Calculations on 2H-silicon carbide (P6_3mc, no. 186) ((0001) in-plane biaxial strain of +2%) with GGA-PBEsol yield an E_strain of 14.78 meV per atom and a half-trace of the in-plane stress tensor (compression negative) of 11.08 GPa. With GGA-PBE, we obtain for MgZnSe2 (P3m1, no. 156) ((0001) in-plane biaxial strain of +2.4%) an E_strain of 7.809 meV per atom and a half-trace of the in-plane stress tensor (compression negative) of 2.074 GPa. With GGA-PBEsol, we obtain for lead zirconate (Amm2, no. 38) ((010) in-plane biaxial strain of +0.5%) an E_strain of 0.364 meV per atom and a half-trace of the in-plane stress tensor (compression negative) of 1.069 GPa. Calculations on Hf5ZrCN5 (Cm, no. 8) (uniaxially strained by -2.4% along [001]) with PET-OMat-S (machine-learned potential) yield an E_strain of 7.486 meV per atom and a σ_uniaxial (tensile > 0) of -8.495 GPa. With r²SCAN, we obtain for Cd4HgSe2Te3 (Imm2, no. 44) ((100) in-plane biaxial strain of +1%) an E_strain of 1.382 meV per atom and a half-trace of the in-plane stress tensor (compression negative) of 0.693 GPa. Calculations on SnCSi6 (R3m, no. 160) ((0001) in-plane biaxial strain of +1%) with GGA-PBE yield an E_strain of 2.387 meV per atom and a half-trace of the in-plane stress tensor (compression negative) of 2.022 GPa. With rigid-ion Morse (force field), we obtain for Ti2SiGeO8 (Immm) (+0.5% biaxial strain in the (001) plane) an E_strain of 0.928 meV per atom and a half-trace of the in-plane stress tensor (compression negative) of 3.063 GPa. Calculations on Na2AgI3 (P-3m1, no. 164) ((0001) in-plane biaxial strain of +0.8%) with SevenNet-0 (machine-learned potential) yield an E_strain of 0.325 meV per atom and a half-trace of the in-plane stress tensor (compression negative) of 0.206 GPa. With optB88-vdW, we obtain for SnGe3S2Se2 (Pm, no. 6) ((001) in-plane biaxial strain of +2.4%) an E_strain of 6.670 meV per atom and a half-trace of the in-plane stress tensor (compression negative) of 1.684 GPa. With GGA-PBE, we obtain for a 2D sheet of BiNbS2Se2 (biaxial strain ε∥ = +3%) an E_strain of 14.42 meV per atom and a mean in-plane 2D stress (positive = tensile) of 1.627 N/m. With GGA-PBEsol, we obtain for Cd2SSe (P-4m2) (-3% biaxial strain in the (001) plane) an E_strain of 7.752 meV per atom and a half-trace of the in-plane stress tensor (compression negative) of -1.495 GPa. Calculations on GeSi8C (Imm2, no. 44) ([010]–[100] shear strain: +3.38%) with LDA yield an E_strain of 3.254 meV per atom and a τ_shear of 1.793 GPa. With PET-OMat-S (machine-learned potential), we obtain for In2AlAs2Sb (Imm2) (+2.4% biaxial strain in the (010) plane) an E_strain of 10.21 meV per atom and a half-trace of the in-plane stress tensor (compression negative) of 2.241 GPa. Calculations on MgLa2O4 (I4/mmm) (+1.6% biaxial strain in the (001) plane, other dimensions held) with LAK yield an E_strain of 5.773 meV per atom and a half-trace of the in-plane stress tensor (compression negative) of 4.664 GPa. With SevenNet-0 (machine-learned potential), we obtain for WC-type niobium nitride (P-6m2, no. 187) ((0001) biaxial strain, ε∥ = +2.25%, ε⊥ = 0) an E_strain of 22.80 meV per atom and a half-trace of the in-plane stress tensor (compression negative) of 14.03 GPa. Calculations on In2GaAlO6 (Cm) (-3.6% biaxial strain in the (100) plane, other dimensions held) with GGA-PBEsol (remark: doubtful: two programs disagree under PBEsol) yield an E_strain of 34.58 meV per atom. Calculations on Sn4S2SeTe (C2/m, no. 12) ((100) in-plane biaxial strain of +0.5%) with GGA-PBEsol yield an E_strain of 0.209 meV per atom and a half-trace of the in-plane stress tensor (compression negative) of 0.356 GPa. With PET-OMat-S (machine-learned potential), we obtain for a 2D sheet of CoNiO4 (+2% uniaxial strain along the shortest lattice vector) an E_strain of 3.798 meV per atom and a 2D uniaxial stress σ (positive in tension) of 2.624 N/m. With GGA-PBE, we obtain for HgZnS2 (P3m1, no. 156) (uniaxially strained by -0.8% along [0001]) an E_strain of 0.469 meV per atom and a σ_uniaxial (tensile > 0) of -0.721 GPa. Calculations on magnesium germanium nitride (P3m1, no. 156) (uniaxially strained by +0.8% along [0001]) with HSE (remark: doubtful: it includes the strain energy of another functional's geometry) yield an E_strain of 2.491 meV per atom. Calculations on Au2In3Sb (R3m, no. 160) ((0001) in-plane biaxial strain of -0.75%) with GGA-PBEsol (remark: doubtful) yield an E_strain of 0.628 meV per atom. Calculations on W2MoGeSi5 (Cm, no. 8) ((001) biaxial strain, ε∥ = +3%, ε⊥ = 0) with PET-OMAD-S (machine-learned potential) yield an E_strain of 38.30 meV per atom and a half-trace of the in-plane stress tensor (compression negative) of 13.91 GPa. With GGA-PBEsol, we obtain for In5PAs4 (Cm) (-4.5% biaxial strain in the (001) plane, other dimensions held) an E_strain of 51.82 meV per atom and a half-trace of the in-plane stress tensor (compression negative) of -7.324 GPa. With PET-OMat-S (machine-learned potential), we obtain for HfZr2Ti2N5 (Immm, no. 71) ((001) biaxial strain, ε∥ = +1%, ε⊥ = 0) an E_strain of 3.969 meV per atom and a half-trace of the in-plane stress tensor (compression negative) of 5.568 GPa. With MACE-MPA-0 (machine-learned potential), we obtain for Ta2MoCo9 (R3m) (-1.6% biaxial strain in the (0001) plane) an E_strain of 9.404 meV per atom and a half-trace of the in-plane stress tensor (compression negative) of -8.077 GPa. Calculations on a 2D sheet of TaNbMo2Se8 (uniaxially strained in-plane by +0.75%, normal to a shortest lattice vector) with GFN1-xTB (tight binding) yield an E_strain of 0.394 meV per atom and a 2D uniaxial stress σ (positive in tension) of 0.508 N/m. Calculations on full-Heusler CrCo2Al ((001) in-plane biaxial strain of +1.6%) with PET-OMat-S (machine-learned potential) yield an E_strain of 4.526 meV per atom and a half-trace of the in-plane stress tensor (compression negative) of 3.980 GPa. Calculations on Ce2SnPbO6 (R3) (+2% biaxial strain in the (0001) plane) with GGA-PBEsol yield an E_strain of 5.629 meV per atom and a half-trace of the in-plane stress tensor (compression negative) of 2.962 GPa. Calculations on Ni4GeSi3 (P2_1, no. 4) ((001) in-plane biaxial strain of -1.5%) with GFN1-xTB (tight binding) (remark: doubtful: it relaxed to a cell whose proportions differ from the given one's by over 8%) yield an E_strain of 2.046 meV per atom and a half-trace of the in-plane stress tensor (compression negative) of -1.394 GPa. Calculations on a sheet of Sb2SeTe2 (+0.5% biaxial strain in its plane) with PET-MAD-S 1.6+D3(BJ) (machine-learned potential) yield an E_strain of 0.383 meV per atom and a mean in-plane 2D stress (positive = tensile) of 0.393 N/m. With PET-OMAD-S (machine-learned potential), we obtain for GaAl2As2P (Cm) (+3.6% uniaxial strain along [100]) an E_strain of 10.24 meV per atom and a σ_uniaxial (tensile > 0) of 4.147 GPa. With Stillinger-Weber (force field), we obtain for a 2D sheet of WSeTe (biaxial strain ε∥ = +4.5%) an E_strain of 49.31 meV per atom and a mean in-plane 2D stress (positive = tensile) of 4.752 N/m.